Relaxed structures from a DFT study of Al substituting for Ti at the coincidence interface of C54 TiSi2(001) with bcc Ta(110)

They can include metastable forms and reference structures, such as a clean host or a free molecule. Learned potentials proposed many of the starting structures, and made any amorphous part.

A slab (AlSi72Ta60Ti35), relaxed in r2SCAN with the first 33 atoms held:
168
Lattice="7.1153 4.1324 0 -7.2 12.3972 0 0 0 33.49" pbc="T T F"
Ta 2.035 4.507 12.971
Ta -0.79 9.544 13.303
Ta -2.353 11.867 13.297
Ta -1.022 14.981 13.343
Ta 0.564 1.54 13.354
Ta 3.406 1.986 13.377
Ta -0.773 4.052 13.422
Ta 4.842 4.965 13.412
Ta -2.115 6.433 13.356
Ta 0.659 7.025 13.376
Ta 3.507 7.469 13.354
Ta -3.633 8.828 13.431
Ta 0.491 12.584 13.43
Ta 2.095 10.055 13.56
Ta -5.242 11.346 13.56
Si 4.44 3.232 15.46
Si -0.367 5.791 15.47
Si -2.848 10.268 15.456
Si -0.292 11.151 15.455
Si 2.057 1.671 15.593
Ti 2.036 4.512 15.587
Si -3.042 7.256 15.608
Si 2.013 7.353 15.588
Si -0.079 14.169 15.589
Si -0.278 2.968 15.663
Ti 6.833 4.409 15.73
Si 4.355 6.055 15.655
Ti -0.439 8.493 15.702
Ti 4.353 8.743 15.731
Ti -2.695 12.928 15.699
Ti 1.993 12.774 15.815
Si 1.973 9.988 16.05
Si -5.097 11.433 16.051
Al 0.583 7.037 4.668
Ta 2.743 6.038 6.441
Ta 1.344 2.937 6.49
Ta 4.19 3.514 6.498
Ta -0.156 5.348 6.519
Ta 5.617 6.56 6.504
Ta -1.562 7.954 6.469
Ta 4.169 9.098 6.48
Ta -3.033 10.435 6.525
Ta -0.19 11.003 6.52
Ta 2.673 11.551 6.523
Ta -4.452 12.893 6.54
Ta -1.574 13.446 6.538
Ta 1.261 14.004 6.546
Ta -0.174 16.449 6.522
Ta 1.386 8.648 6.558
Ta 0.605 1.45 8.732
Ta -0.828 3.941 8.737
Ta 2.044 4.5 8.665
Ta 4.878 5.046 8.696
Ta -2.24 6.453 8.735
Ta 0.607 7.004 8.693
Ta 3.468 7.55 8.707
Ta -0.844 9.479 8.729
Ta -3.74 14.405 8.724
Ta -3.696 8.915 8.757
Ta 2.037 10.058 8.798
Ta -5.161 11.371 8.779
Ta -2.306 11.929 8.75
Ta 0.558 12.498 8.78
Ta -0.899 14.962 8.756
Ta 1.277 2.927 10.995
Ta 4.162 3.528 11.012
Ta -0.091 5.5 11.009
Ta 2.777 6.091 10.986
Ta 5.583 6.569 11.046
Ta -1.526 7.945 11.032
Ta 4.185 9.07 11.044
Ta -1.605 13.46 11.041
Ta 6.999 4.078 11.05
Ta 1.331 8.548 11.068
Ta -3.013 10.408 11.059
Ta -0.123 10.988 11.061
Ta 2.713 11.536 11.107
Ta -4.468 12.852 11.073
Ta 1.268 14.013 11.115
Si 3.283 3.848 17.727
Si 0.795 5.184 17.733
Ti 0.88 2.428 17.821
Si -1.467 3.824 17.808
Si 5.548 5.215 17.799
Ti -1.553 6.561 17.765
Ti 3.198 6.604 17.824
Si 0.842 7.968 17.815
Si -1.629 9.291 17.816
Si -1.504 12.118 17.803
Si -3.97 13.45 17.812
Ti -1.572 14.861 17.752
Si -3.899 7.97 17.915
Si -6.336 12.114 17.944
Si 0.764 13.441 17.904
Si 3.206 9.312 17.953
Ti -3.861 10.685 17.96
Ti 0.728 10.726 17.96
Ti 3.24 2.464 19.934
Si 5.649 3.847 19.933
Si 0.884 3.862 19.922
Si 3.184 5.174 19.923
Ti 0.826 6.565 19.946
Si -1.607 13.463 19.938
Si 0.838 1.082 19.994
Si -1.589 5.187 19.955
Ti 5.588 6.586 19.959
Si -1.509 7.959 19.964
Si 3.236 7.953 20.015
Si 0.783 9.28 20.02
Ti -1.557 10.707 19.991
Ti 3.188 10.706 20.042
Si -3.906 12.133 20.003
Si 0.845 12.111 20.045
Ti 0.816 14.841 20.021
Si -3.959 9.299 20.063
Si -0.301 1.793 22.075
Si 2.01 3.14 22.053
Ti -0.326 4.525 22.071
Ti 4.413 4.525 22.07
Si 2.089 5.92 22.051
Si -0.394 7.248 22.138
Si 4.384 7.275 22.128
Ti 2.026 8.652 22.137
Si -2.794 11.386 22.124
Si 1.95 11.388 22.144
Ti -5.154 12.776 22.105
Ti -0.397 12.779 22.118
Si -2.746 14.169 22.076
Si -0.454 15.514 22.078
Si -2.657 5.911 22.161
Ti -2.727 8.618 22.163
Si -5.091 10.032 22.152
Si -0.341 9.999 22.158
Si 2.049 1.81 24.207
Si -0.368 3.143 24.215
Si 4.367 3.125 24.208
Ti 2.074 4.52 24.202
Ti 6.795 4.51 24.178
Si -0.138 5.883 24.214
Si 4.482 5.903 24.226
Si -0.401 11.387 24.246
Si -0.343 14.194 24.232
Si -2.894 7.224 24.323
Si 1.993 7.197 24.259
Ti 4.358 8.649 24.341
Si -2.758 10.03 24.277
Si 2.067 10.074 24.284
Si -5.195 11.412 24.276
Ti -2.775 12.812 24.253
Ti 1.981 12.79 24.294
Ti -0.333 8.62 24.396
Si -1.469 6.449 26.054
Si 1.936 8.576 26.234
Si -1.385 3.779 26.343
Si 5.61 5.107 26.338
Si -4.112 13.574 26.32
Ti -1.629 14.821 26.333
Ti 0.808 2.459 26.368
Si 3.252 3.758 26.381
Ti 3.322 6.471 26.395
Si -1.651 9.67 26.401
Ti -3.922 10.83 26.398
Ti 0.812 10.825 26.39
Si -6.383 12.132 26.378
Si -1.426 12.162 26.355
Si 0.748 13.621 26.441
Si 1.17 5.036 26.603
Si -4.326 8.316 26.788

A slab (AlSi72Ta60Ti35), relaxed in r2SCAN with the first 33 atoms held:
168
Lattice="7.1153 4.1324 0 -7.2 12.3972 0 0 0 33.49" pbc="T T F"
Ta 2.035 4.507 12.971
Ta -0.79 9.544 13.303
Ta -2.353 11.867 13.297
Ta -1.022 14.981 13.343
Ta 0.564 1.54 13.354
Ta 3.406 1.986 13.377
Ta -0.773 4.052 13.422
Ta 4.842 4.965 13.412
Ta -2.115 6.433 13.356
Ta 0.659 7.025 13.376
Ta 3.507 7.469 13.354
Ta -3.633 8.828 13.431
Ta 0.491 12.584 13.43
Ta 2.095 10.055 13.56
Ta -5.242 11.346 13.56
Si 4.44 3.232 15.46
Si -0.367 5.791 15.47
Si -2.848 10.268 15.456
Si -0.292 11.151 15.455
Si 2.057 1.671 15.593
Ti 2.036 4.512 15.587
Si -3.042 7.256 15.608
Si 2.013 7.353 15.588
Si -0.079 14.169 15.589
Si -0.278 2.968 15.663
Ti 6.833 4.409 15.73
Si 4.355 6.055 15.655
Ti -0.439 8.493 15.702
Ti 4.353 8.743 15.731
Ti -2.695 12.928 15.699
Ti 1.993 12.774 15.815
Si 1.973 9.988 16.05
Si -5.097 11.433 16.051
Ta 1.314 2.972 6.508
Ta 4.163 3.527 6.511
Ta -0.1 5.486 6.513
Ta 2.75 6.04 6.508
Ta 5.589 6.573 6.518
Ta -1.557 7.955 6.533
Ta 1.311 8.522 6.531
Ta 4.159 9.088 6.517
Ta -2.995 10.424 6.543
Ta -0.142 10.984 6.543
Ta 2.704 11.539 6.54
Ta -4.448 12.887 6.53
Ta -1.58 13.453 6.53
Ta 1.274 14.001 6.538
Ta -0.18 16.454 6.515
Ta 0.605 1.456 8.72
Ta -0.818 3.962 8.71
Ta 2.032 4.506 8.686
Ta 4.882 5.051 8.708
Ta -2.239 6.445 8.747
Ta 0.606 7.007 8.72
Ta 3.459 7.557 8.721
Ta -0.834 9.474 8.749
Ta -2.303 11.934 8.747
Ta -3.742 14.402 8.718
Ta -0.898 14.964 8.743
Ta -3.698 8.911 8.771
Ta 2.022 10.036 8.766
Ta -5.159 11.373 8.764
Ta 0.56 12.497 8.77
Ta 1.278 2.922 10.995
Ta 4.162 3.523 11.012
Ta 6.998 4.079 11.043
Ta -0.098 5.489 11.017
Ta 2.787 6.09 10.993
Ta 5.591 6.574 11.049
Ta -1.533 7.944 11.043
Ta 4.183 9.068 11.049
Ta -1.605 13.463 11.037
Ta 1.332 8.557 11.071
Ta -3.013 10.414 11.061
Ta -0.126 10.993 11.063
Ta 2.705 11.528 11.111
Ta -4.469 12.851 11.069
Ta 1.272 14.013 11.108
Si 3.284 3.846 17.744
Si 0.788 5.172 17.743
Ti -1.571 14.869 17.749
Ti 0.878 2.434 17.839
Si -1.464 3.815 17.819
Si 5.541 5.211 17.81
Ti -1.555 6.549 17.76
Ti 3.195 6.593 17.831
Si 0.839 7.956 17.809
Si -1.627 9.288 17.8
Si -1.5 12.131 17.792
Si -3.97 13.464 17.815
Si -3.894 7.973 17.903
Ti -3.854 10.695 17.949
Si 0.767 13.453 17.899
Si 3.205 9.302 17.951
Ti 0.728 10.728 17.951
Si -6.331 12.121 17.951
Si 5.644 3.842 19.942
Si 3.171 5.159 19.944
Si -1.497 7.951 19.933
Si -1.616 13.47 19.931
Si 0.824 1.083 20.014
Ti 3.225 2.464 19.963
Si 0.88 3.865 19.977
Si -1.572 5.168 19.972
Ti 0.845 6.558 19.95
Ti 5.583 6.576 19.986
Si 3.253 7.952 20.017
Si -3.967 9.309 20.026
Si 0.796 9.276 19.996
Ti -1.558 10.716 19.958
Ti 3.194 10.709 20.024
Si -3.912 12.138 20
Si 0.845 12.116 20.026
Ti 0.815 14.838 20.028
Si -0.308 1.778 22.122
Si 1.989 3.13 22.117
Ti 4.405 4.497 22.092
Si -2.684 5.891 22.128
Si 2.064 5.893 22.113
Si -0.392 7.238 22.099
Ti -2.722 8.636 22.089
Ti 2.012 8.627 22.124
Si -0.333 10.045 22.082
Si -2.799 11.383 22.098
Si 2.001 11.446 22.123
Ti -5.15 12.772 22.12
Ti -0.389 12.792 22.099
Si -2.742 14.161 22.095
Si -0.449 15.508 22.087
Ti -0.35 4.533 22.173
Si 4.363 7.231 22.159
Si -5.061 10.025 22.164
Si 2.01 10.088 24.145
Si 4.337 3.093 24.234
Ti 6.79 4.467 24.229
Si -2.557 7.282 24.165
Ti -0.259 8.726 24.248
Si -2.625 9.99 24.235
Si -5.247 11.388 24.249
Si -0.386 11.446 24.207
Si -0.351 14.16 24.236
Si 2.069 1.75 24.277
Si -0.38 3.088 24.295
Ti 1.986 4.517 24.313
Si 4.447 5.836 24.258
Si -0.434 5.965 24.341
Si 1.943 7.199 24.27
Ti -2.769 12.761 24.271
Ti 2.091 12.752 24.334
Ti 4.341 8.623 24.364
Si -3.751 6.759 26.128
Si 2.343 8.694 26.262
Al -3.904 10.677 26.287
Ti 0.783 10.716 26.307
Si -1.393 12.037 26.331
Si 0.697 13.502 26.343
Ti -1.653 14.695 26.341
Ti 0.802 2.279 26.418
Si -1.595 3.342 26.434
Si 3.241 3.668 26.434
Si 5.553 4.947 26.416
Ti 3.176 6.322 26.375
Ti 0.36 7.2 26.442
Si -4.082 13.463 26.42
Si -1.624 5.672 26.54
Si -1.557 9.425 26.466
Si -6.592 12.074 26.532
Si 1.187 4.735 26.972
